Pu2Pd2In [P4/mbm, No. 127]
functional: PBEsol
remark: not the ground state
magnetic moment: 2.17 μB/atom

TiCr2TeS5 [Cm, No. 8]
functional: HSE06
magnetic moment: 0.54 μB/atom

DyNi2Ge2 [I4/mmm, No. 139]
functional: PBEsol
magnetic moment: 0.97 μB/atom

CoRhF6 [R-3, No. 148], (11-20) slab, 5.0-Å-thick slab
functional: HISS
magnetic moment: 0.50 μB/atom

CoInAgCu2 [Cmcm, No. 63]
functional: HSE06
magnetic moment: 0.36 μB/atom

Cr2ZrS4, (001)-oriented film, thickness: approx. 11 Å, indexing: ordered cell
functional: PBEsol
magnetic moment: 0.85 μB/atom

TlCdCrCl6 [P312, No. 149], (11-20) slab, 6.5-Å-thick slab
functional: HSE12
magnetic moment: 0.33 μB/atom

Co3AgCu3 [R3m, No. 160], (11-20) slab, 5.1-Å-thick slab
functional: LDA
magnetic moment: 0.72 μB/atom

BaRu2O8 [C2/m]
functional: LDA
magnetic moment: 0.16 μB/atom

V2Mn3CoSi2 [R3m, No. 160], (11-20) slab, 5.9-Å-thick slab
functional: PBEsol
remark: doubtful
magnetic moment: 0.36 μB/atom

VRuO3 [P-1, No. 2], (010) slab, 8.5-Å-thick slab
functional: r2SCAN
remark: doubtful
magnetic moment: 0.10 μB/atom

Rh7Ni2 [P-31m, No. 162]
functional: r2SCAN
magnetic moment: 0.50 μB/atom